First-principles data

## YAgAl [P31m]
r²SCAN+D3(BJ)-ATM results
DOS within ~0.4 eV of E_F: 0.534 states/eV per atom

## Ag13In3 [Amm2, no. 38], In_Ag (q = 0) center (site 4 of 7), 32-atom supercell
WC results
DOS within ~0.4 eV of E_F: 0.272 states/eV per atom

## Ta7Ir6 [R-3m], W substituting for Ta (15-fold site), 1 in 28
HSE06 results
DOS within ~0.4 eV of E_F: 0.632 states/eV per atom

## Cu3Au-type PdCu3, Au_Cu center, 16.7% Au doping
MS-PBEl results
DOS within ~0.4 eV of E_F: 0.355 states/eV per atom

## CoB [Pnma, no. 62]
PBEsol results
DOS within ~0.4 eV of E_F: 0.379 states/eV per atom
Hill-averaged shear modulus G_H: 163.1 GPa
E_Hill: 420.3 GPa
Hill-averaged Poisson ratio: 0.288
longitudinal wave speed c_L in a polycrystal: 8.435 km s⁻¹
S-wave velocity of the polycrystalline material: 4.602 km s⁻¹

## Mg2RuGa3 [R-3m, no. 166]
HSE06 results
DOS within ~0.4 eV of E_F: 0.321 states/eV per atom

## Hf2ZrSe2Te4 [P3m1, no. 156], As_Se center (next to 3 Zr), 1 of 8 replaced
HSE06+D3(BJ) results
DOS within ~0.4 eV of E_F: 0.127 states/eV per atom

## Ba4Ga2O [P21/m, no. 11], V_Ga (q = 0) center (7-fold site), 28-atom supercell
r²SCAN+SOC results
DOS within ~0.4 eV of E_F: 0.745 states/eV per atom

## 1T-NbSe2 [P-3m1], Ni substituting for Nb, 11.1% Ni
GFN1-xTB (tight binding) results
remark: doubtful: it relaxed to a cell whose proportions differ from the given one's by over 8%
DOS within ~0.4 eV of E_F: 0.946 states/eV per atom

## Nb6RhAu [Pm-3, no. 200], Pd_Au center, 1 of 4 replaced
r2SCAN results
DOS within ~0.4 eV of E_F: 0.964 states/eV per atom

## Ti5CuSb2 [C2/c, no. 15]
LDA results
DOS within ~0.4 eV of E_F: 1.226 states/eV per atom

## PdNb2S2Se4 [C2/m, no. 12]
PBEsol results
DOS within ~0.4 eV of E_F: 0.217 states/eV per atom

## Nb2Mn3Pd [P63/mmc, no. 194]
rVV10 results
DOS within ~0.4 eV of E_F: 1.002 states/eV per atom

## Ta3Nb5As3P5 [Cm], neutral P-on-As antisite (site 2 of 3), 32-atom cell
HISS results
DOS within ~0.4 eV of E_F: 0.127 states/eV per atom

## HfTa2Nb3N6 [P-6m2, no. 187], Ti_Ta center, 1 of 8 replaced
PBEsol results
DOS within ~0.4 eV of E_F: 0.248 states/eV per atom

## Co3N [P6322, no. 182], As_N center, 16.7% As doping
PBEsol results
DOS within ~0.4 eV of E_F: 1.261 states/eV per atom
spin polarization near E_F: -48.36 %
total spin magnetic moment of the cell: 15.63 μB
maximum spin magnetic moment on a single atom: 0.978 μB

## CaPd4Al6 [P-6m2, no. 187], V_Al (q = 0) center (12-fold site), 33-atom supercell
BEEF-vdW results
DOS within ~0.4 eV of E_F: 0.386 states/eV per atom

## Ti3V2CrC6 [C2/m, no. 12]
HSE06 results
DOS within ~0.4 eV of E_F: 0.289 states/eV per atom

## La4Pt [I4/m], Ag substituting for Pt, 1 in 5
PBEsol results
DOS within ~0.4 eV of E_F: 1.290 states/eV per atom

## Nb3Mo2CrC2N4 [Cm, no. 8]
PBEsol results
DOS within ~0.4 eV of E_F: 0.363 states/eV per atom

## Zr5Ti4Ir4 [I4/m, no. 87]
HSE12 results
DOS within ~0.4 eV of E_F: 0.511 states/eV per atom

## ScPd2AgGa2 [P-3m1], neutral Pd vacancy, 36-atom cell
HSE06 results
DOS within ~0.4 eV of E_F: 0.359 states/eV per atom

## Zr6NiGa2 [P-62m, no. 189], Ga_i (q = 0) center, 27-atom supercell
PBEsol results
DOS within ~0.4 eV of E_F: 0.965 states/eV per atom

## CrIr3 [Pm-3m, no. 221], Ni_Ir center, 4.17% Ni doping
PBEsol results
DOS within ~0.4 eV of E_F: 0.786 states/eV per atom
spin polarization near E_F: 36.92 %
total spin magnetic moment of the cell: 9.842 μB
maximum spin magnetic moment on a single atom: 1.655 μB

## PdCoGe [P-62m, no. 189], Fe_Co center, 1 of 9 replaced
SOGGA results
remark: not the ground state; doubtful: the cells may differ in a second way, such as a distortion that only some of them made, so their differences needn't come from the stated change
DOS within ~0.4 eV of E_F: 0.961 states/eV per atom
spin polarization near E_F: -64.06 %
total spin magnetic moment of the cell: 10.53 μB

## CaZn4Al2 [I4/mmm, no. 139], Ga_Al center, 1 of 8 replaced
r²SCAN+SOC results
DOS within ~0.4 eV of E_F: 0.369 states/eV per atom

## Ba2ZnAl2 [C2/m], Au substituting for Zn, 1 in 7
optB88-vdW results
DOS within ~0.4 eV of E_F: 0.747 states/eV per atom

## TiTaIr2Co4 [Pmm2], neutral Ta-on-Ir antisite (next to 6 Co, 2 Ir, 2 Ta and 2 Ti), 32-atom cell
HSE06 results
DOS within ~0.4 eV of E_F: 0.322 states/eV per atom

## Y3Zn2Al7 [C2/m, no. 12], Lu_Y center (16-fold site), 1 of 9 replaced
BEEF-vdW results
DOS within ~0.4 eV of E_F: 0.361 states/eV per atom

## Zr3Ge [P1, no. 1]
PBEsol results
DOS within ~0.4 eV of E_F: 0.973 states/eV per atom

## Sr2AuIn3 [Cm], Tl substituting for In (site 3 of 3), 1 in 12
PBEsol results
DOS within ~0.4 eV of E_F: 0.473 states/eV per atom

## ScHf3Ir12 [P4/mmm], neutral He interstitial, 32-atom cell
PBEsol results
DOS within ~0.4 eV of E_F: 0.730 states/eV per atom